First-principles data

Within optB88-vdW, a sheet of Sn4S7Se in Pm (2 layers) (remark: doubtful) is found to have an IP of 6.68 eV. Within PBEsol, beta-SnF$_2$(001) surface in #19 (16.3 Å thick film) is found to have an E$_{vac}$ − E$_{CBM}$ of 2.33 eV.